Simulation summary

Within r2SCAN+D4, CdLuNO in Pmma is found to have a CBM effective mass of 0.26 m0.
Within HSEsol, AuAsO$_4$ in I$\bar{4}$ is found to have a CBM effective mass of 1.83 m0.
Pb$_8$SSe$_3$Te$_4$ in R$\bar{3}$m was studied in HSE06, where its CBM effective mass equals 0.15 m0.
Within optB86b-vdW, Rb$_2$BaThSe$_4$ in P2/m is found to have a CBM effective mass of 0.71 m0.
Within r2SCAN, B$_6$As$_3$PSb$_2$ in P1 is found to have a CBM effective mass of 0.29 m0.
Within TM, MgHfGeO$_5$ in Cmc2$_1$ is found to have a CBM effective mass of 0.47 m0.
Within r2SCAN, Ac1 Na1 Pb2 S4 in No. 139 is found to have a CBM effective mass of 0.19 m0.
BaInBO$_3$F$_2$ in P6$_3$/m was studied in r2SCAN+D4, where its CBM effective mass equals 0.51 m0.
Lu2Ge2O7 in C2/m was studied in EV93, where its CBM effective mass equals 0.43 m0.
Within r2SCAN, YScLu$_4$Ta$_2$O$_{14}$ in C2/m is found to have a CBM effective mass of 1.15 m0.
Within AM05, Na$_4$H$_2$O$_2$BrCl in Pm is found to have a CBM effective mass of 0.39 m0.
CdHg$_4$Zn$_3$S$_8$ in P3m1 was studied in r2SCAN+D4, where its CBM effective mass equals 0.10 m0.
Cs$_2$TlVSe$_4$ in I$\bar{4}$2m was studied in PBEsol+U, where its CBM effective mass equals 1.35 m0.
Within LDA, HfTiPtS6 in P3m1 (remark: doubtful: the gap is so narrow that the bands may be inverted) is found to have a CBM effective mass of 0.84 m0.
BaAgAuTe$_2$ in Cmme was studied in r2SCAN+SOC, where its CBM effective mass equals 0.27 m0.
Within AM05, AgH$_3$N$_3$C$_3$O$_3$Cl in R3m (remark: doubtful) is found to have a CBM effective mass of 3.93 m0.
Within revTPSS, Hg1 Sc2 Se4 in No. 111 is found to have a CBM effective mass of 0.20 m0.
Within SCAN, CsY$_2$TlS$_4$ in P$\bar{6}$m2 (remark: doubtful: the cell isn't fully relaxed) is found to have a CBM effective mass of 0.77 m0.
Within PBEsol, Cd$_2$HgSnS$_4$ in Pmm2 (remark: doubtful) is found to have a CBM effective mass of 0.44 m0.
Within r2SCAN, AlVO$_4$ in F$\bar{4}$3m is found to have a CBM effective mass of 3.45 m0.
Within r2SCAN+D4, SrCa3O4 in P-43m is found to have a CBM effective mass of 0.43 m0.
Within HSE06, CaB$_2$Te$_4$ in Cccm is found to have a CBM effective mass of 0.36 m0.
Within TASK, InSnGaF6 in P3 is found to have a CBM effective mass of 0.79 m0.
Within r2SCAN+D3(BJ)-ATM, RbGeSbBr$_6$ in P312 is found to have a CBM effective mass of 0.68 m0.